Simulation summary

Sr2MnGaO5 in Ima2, neutral Ga interstitial, 36-atom cell; HSE06; density of states N(E) averaged over approximately EF ± 0.4 eV 0.030 states/eV per atom; spin polarization near the Fermi level 100 %; M_tot per cell 17 μB; maximum atom-resolved spin moment 3.717 μB
SnPtTi6 in No. 200; rev-vdW-DF2; density of states N(E) averaged over approximately EF ± 0.4 eV 1.210 states/eV per atom
B2 MnNi, substitutional bismuth impurity at the nickel site, doped with 25% bismuth; PBEsol+SOC (remark: doubtful: the run may have ended in a false, metastable or unconverged electronic or spin state); density of states N(E) averaged over approximately EF ± 0.4 eV 1.124 states/eV per atom; M_tot per cell 14.33 μB; maximum atom-resolved spin moment 3.231 μB; largest orbital moment magnitude on any atom 0.043 μB
YAuSi in P-6m2, neutral Au vacancy, 36-atom cell; MS1; density of states N(E) averaged over approximately EF ± 0.4 eV 0.527 states/eV per atom
ordered Mg0.75Zn0.25Ga in No. 2, neutral zinc antisite on the gallium site, 32-atom simulation cell; PBEsol; density of states N(E) averaged over approximately EF ± 0.4 eV 0.366 states/eV per atom
ZnPt3Ca2 in No. 166, neutral nitrogen interstitial defect, 24-atom simulation cell; vdW-DF3-opt2; density of states N(E) averaged over approximately EF ± 0.4 eV 0.361 states/eV per atom
Cu6La2P3 in No. 189; LDA; density of states N(E) averaged over approximately EF ± 0.4 eV 0.390 states/eV per atom
Al7Cu5Zr in No. 5; PBEsol; density of states N(E) averaged over approximately EF ± 0.4 eV 0.259 states/eV per atom
Bi5Au3Sb in No. 157, neutral boron interstitial defect, 27-atom simulation cell; LDA; density of states N(E) averaged over approximately EF ± 0.4 eV 0.463 states/eV per atom
CuScMg2 in No. 99, neutral copper antisite on the magnesium site (12-fold site), 32-atom simulation cell; OFR2; density of states N(E) averaged over approximately EF ± 0.4 eV 0.596 states/eV per atom
Cu2AgO4 in No. 2, substitutional cadmium impurity at the copper site (site 1 of 2), doped with 12.5% cadmium; LDA; density of states N(E) averaged over approximately EF ± 0.4 eV 0.391 states/eV per atom
RbLiHgF6 in P312, neutral Hg interstitial, 27-atom cell; MS-B86bl; density of states N(E) averaged over approximately EF ± 0.4 eV 0.432 states/eV per atom